TaNb2PO10 (P4mm), on the lattice of TaNb2VO10 / PBEsol / mean nearest-neighbour (NN) spacing 1.820 Å / average P-site bond length (5 nearest neighbors) 1.697 Å
ScFeO<sub>3</sub> (R32) / r²SCAN / net magnetization 0.00 Bohr magnetons per atom